Computed values

CdI2-type GeI<sub>2</sub> (P-3m1, No. 164), 2D sheet, 2 monolayers by PBE => CBM depth below vacuum 3.8 eV
wurtzite SiGe (P63mc), (10-10) surface, 6.8 Å film, hydrogen-capped by AM05 => CBM depth below vacuum 3.3 eV